Computed values

six-coordinate site of α-AlF3(01-12), reaction Al(CF3COO)* + 2 F* → Al vacancy + AlF2(CF3COO)(g) at a top Al atom (originally bonded to 6 F), 1.92 nm^2 surface supercell by r2SCAN+rVV10 (remark: not checked against measurements) => desorption energy of the etching product 6.59 eV
YF3(010) surface, reaction YBr* + 2 F* → Y vacancy + YF2Br(g) at a top Y atom (originally bonded to 8 F), 1.66 nm^2 surface supercell by rev-vdW-DF2//r2SCAN+rVV10 (remark: not checked against measurements) => desorption energy of the etching product 5.48 eV
fluorinated (-111) surface of monoclinic HfO2 with 18.3 F atoms per nm², reaction HfBr2* + 2 F* → Hf vacancy + HfF2Br2(g) at a top Hf atom (originally bonded to 6 F; already out on the surface, 6.3 Å from its lattice site), on a reconstructed surface, cell area 1.31 nm² by RPBE//r2SCAN+rVV10 (remark: not checked against measurements; the surface has many rebuilt forms, and lower ones may exist; the surface is metastable, as it has a lower form) => desorption energy of the etching product 0.99 eV
CoCl2(10-14) with one added CoCl2 unit, reaction Co(CH3CN)* + 2 Cl* → CoCl2(CH3CN)(g) at the added Co atom (originally bonded to 4 Cl), 1.49 nm² cell by r2SCAN+rVV10 (remark: not checked against measurements) => desorption energy of the etching product 2.07 eV
amorphous HfOF2, reaction Hf(C2H5)3* + F* → Hf vacancy + HfF(C2H5)3(g) at a top Hf atom (originally bonded to 6 F), 1.39 nm² cell by HSE06-D3(BJ)//r2SCAN+rVV10 (remark: not checked against measurements; one site of one small amorphous model) => desorption energy of the etching product 2.61 eV
MnCl2(10-14), reaction Mn(OiPr)2* → Mn vacancy + Mn(OiPr)2(g) at a top Mn atom (originally bonded to 5 Cl), 1.58 nm² cell by rev-vdW-DF2//r2SCAN+rVV10 (remark: not checked against measurements) => desorption energy of the etching product 2.83 eV
BaF2(111), reaction Ba(CH3)2* → Ba vacancy + Ba(CH3)2(g) at a top Ba atom (originally bonded to 7 F), 1.48 nm² cell by r2SCAN+rVV10 (remark: not checked against measurements) => desorption energy of the etching product 5.44 eV
InF3(01-12) surface, reaction In(SCH3)3* → In vacancy + In(SCH3)3(g) at a top In atom (originally bonded to 6 F), 1.17 nm^2 surface supercell by HSE06-D3(BJ)//r2SCAN+rVV10 (remark: not checked against measurements; a state may be metastable) => desorption energy of the etching product 3.89 eV
amorphous-state ZrF4, reaction ZrI2* + 2 F* → Zr vacancy + ZrF2I2(g) at a top Zr atom (originally bonded to 6 F), 1.39 nm^2 surface supercell by HSE06-D3(BJ)//r2SCAN+rVV10 (remark: not checked against measurements; one site of one small amorphous model) => desorption energy of the etching product 2.53 eV
GaF3(01-12) with one added GaF3 unit, reaction Ga(HCOO)2* + F* → GaF(HCOO)2(g) at the added Ga atom (originally bonded to 6 F), 2.01 nm² cell by RPBE//r2SCAN+rVV10 (remark: not checked against measurements; a state may be metastable) => desorption energy of the etching product 1.11 eV
(100) crystal plane of beta-phase ZrF4, as a surface, reaction Zr(tfac)4* → Zr vacancy + Zr(tfac)4(g) (tfac = trifluoroacetylacetonate) at a top Zr atom (originally bonded to 6 F), 1.54 nm^2 surface supercell by r2SCAN+rVV10 (remark: not checked against measurements; a state may be metastable; crowded by its periodic images) => desorption energy of the etching product 3.22 eV
SnF4(001) surface, reaction Sn(C2H5)2* + 2 F* → Sn vacancy + SnF2(C2H5)2(g) at a top Sn atom (originally bonded to 6 F), 1.65 nm^2 surface supercell by RPBE//r2SCAN+rVV10 (remark: not checked against measurements; a state may be metastable) => desorption energy of the etching product 0.01 eV
(111) crystal plane of beta-phase PbF2, as a surface, reaction Pb(C2H5)* + F* → Pb vacancy + PbF(C2H5)(g) at a top Pb atom (originally bonded to 7 F), 1.35 nm^2 surface supercell by rev-vdW-DF2//r2SCAN+rVV10 (remark: not checked against measurements; may include a rearrangement of the surface; the vacancy's form may be peculiar to r2SCAN+rVV10) => desorption energy of the etching product 1.86 eV
α-PdCl2 (110) surface, reaction PdI* + Cl* → Pd vacancy + PdClI(g) at a top Pd atom (originally bonded to 4 Cl), 1.55 nm^2 surface supercell by RPBE//r2SCAN+rVV10 (remark: not checked against measurements; another spin state is close in energy) => desorption energy of the etching product 2.32 eV
pristine MgO(100) surface, reaction Mg(SCH3)2* + 2 H* (on O) → Mg vacancy holding 2 H + Mg(SCH3)2(g) at a top Mg atom (originally bonded to 5 O), 1.41 nm^2 surface supercell by ωB97M-V//r2SCAN+rVV10 (remark: not checked against measurements; a state may be metastable) => desorption energy of the etching product 3.53 eV
NiCl2(10-14) plus one NiCl2 unit, reaction Ni(PEt3)2* + 2 Cl* → NiCl2(PEt3)2(g) at the added Ni atom (originally bonded to 4 Cl), 1.44 nm^2 surface supercell by RPBE//r2SCAN+rVV10 (remark: not checked against measurements; another spin state is close in energy) => desorption energy of the etching product -0.73 eV
fluorinated bixbyite In2O3(111), with 3.4 F per nm², reaction In(OiPr)2* + F* → In vacancy + InF(OiPr)2(g) at a top In atom (originally bonded to 3 O and 3 F), 1.78 nm² cell by r2SCAN+rVV10 (remark: not checked against measurements) => desorption energy of the etching product 7.26 eV
fluorinated α-Al2O3(0001) with 10.2×10¹⁴ F/cm², reaction Al(CH3COO)3* → Al vacancy + Al(CH3COO)3(g) at a top Al atom (originally bonded to 3 F and 3 O), on a reconstructed surface, cell area 1.37 nm² by rev-vdW-DF2//r2SCAN+rVV10 (remark: not checked against measurements; the surface has many rebuilt forms, and lower ones may exist) => desorption energy of the etching product 5.35 eV
bare Cu2O(111), reaction CuCl(CO)2* + H* (on O) → Cu vacancy holding 1 H + CuCl(CO)2(g) at a top Cu atom (originally bonded to 1 O), 1.24 nm² cell by rev-vdW-DF2//r2SCAN+rVV10 (remark: not checked against measurements; a state may be metastable; its electronic state is in doubt) => desorption energy of the etching product 2.22 eV
NiF2(110) surface, reaction Ni(C2H5)2* → Ni vacancy + Ni(C2H5)2(g) at a top Ni atom (originally bonded to 5 F), 1.20 nm^2 surface supercell by rev-vdW-DF2//r2SCAN+rVV10 (remark: not checked against measurements; electrons also move or pair; its electronic state is in doubt) => desorption energy of the etching product 2.28 eV
ScF3(100), fivefold site, reaction Sc(C2H5)3* → Sc vacancy + Sc(C2H5)3(g) at a top Sc atom (originally bonded to 5 F), 1.62 nm^2 surface supercell by HSE06-D3(BJ)//r2SCAN+rVV10 (remark: not checked against measurements; includes a rearrangement of the surface; the vacancy's form may be peculiar to r2SCAN+rVV10) => desorption energy of the etching product 4.93 eV
clean β-Ga2O3(010) surface, reaction GaCl3(NMe3)* + 3 H* (on O) → Ga vacancy holding 3 H + GaCl3(NMe3)(g) at a top Ga atom (originally bonded to 3 O), 1.37 nm^2 surface supercell by HSE06-D3(BJ)//r2SCAN+rVV10 (remark: not checked against measurements; a state may be metastable; the surface is metastable, as it has a lower form) => desorption energy of the etching product 2.92 eV
LaCl3(10-10), reaction La(CF3COO)* + 2 Cl* → La vacancy + LaCl2(CF3COO)(g) at a top La atom (originally bonded to 8 Cl), 1.96 nm² cell by rev-vdW-DF2//r2SCAN+rVV10 (remark: not checked against measurements) => desorption energy of the etching product 4.60 eV
bare CaO(100), reaction CaCl2(NH3)2* + 2 H* (on O) → Ca vacancy holding 2 H + CaCl2(NH3)2(g) at a top Ca atom (originally bonded to 5 O), 1.37 nm² cell by ωB97M-V//r2SCAN+rVV10 (remark: not checked against measurements; a state may be metastable) => desorption energy of the etching product 3.12 eV
ZnF2(110) surface, reaction Zn(CF3COO)* + F* → Zn vacancy + ZnF(CF3COO)(g) at a top Zn atom (originally bonded to 5 F), 1.65 nm^2 surface supercell by HSE06-D3(BJ)//r2SCAN+rVV10 (remark: not checked against measurements) => desorption energy of the etching product 4.03 eV
clean Sc2O3(111) slab with the bixbyite structure, reaction Sc(Me2amd)3* + 3 H* (on O) → Sc vacancy holding 3 H + Sc(Me2amd)3(g) (Me2amd = N,N'-dimethylacetamidinate) at a top Sc atom (originally bonded to 5 O), 1.67 nm^2 surface supercell by rev-vdW-DF2//r2SCAN+rVV10 (remark: not checked against measurements; a state may be metastable) => desorption energy of the etching product 2.65 eV
fluorine-terminated rutile SnO2(110) at 9.3 F nm⁻², reaction Sn(Me2amd)* + 3 F* → Sn vacancy + SnF3(Me2amd)(g) (Me2amd = N,N'-dimethylacetamidinate) at a top Sn atom (originally bonded to 5 O and 1 F), 1.29 nm^2 surface supercell by rev-vdW-DF2//r2SCAN+rVV10 (remark: not checked against measurements; sensitive to the slab's thickness) => desorption energy of the etching product 4.27 eV
FeCl2(10-14) surface, reaction Fe(TMEDA)* + 2 Cl* → Fe vacancy + FeCl2(TMEDA)(g) (TMEDA = tetramethylethylenediamine) at a top Fe atom (originally bonded to 5 Cl), 1.50 nm^2 surface supercell by r2SCAN+rVV10 (remark: not checked against measurements; includes a rearrangement of the surface; the vacancy's form may be peculiar to r2SCAN+rVV10) => desorption energy of the etching product 1.74 eV
MgCl2(10-14) surface, reaction Mg(acnac)2* → Mg vacancy + Mg(acnac)2(g) (acnac = 4-iminopent-2-en-2-olate) at a top Mg atom (originally bonded to 5 Cl), 1.56 nm^2 surface supercell by ωB97M-V//r2SCAN+rVV10 (remark: not checked against measurements) => desorption energy of the etching product 2.80 eV
CuCl(110) surface, reaction Cu(SCH3)* → Cu vacancy + Cu(SCH3)(g) at a top Cu atom (originally bonded to 3 Cl), 1.60 nm^2 surface supercell by RPBE//r2SCAN+rVV10 (remark: not checked against measurements; the whole slab distorted, so it may not be the real surface) => desorption energy of the etching product 2.13 eV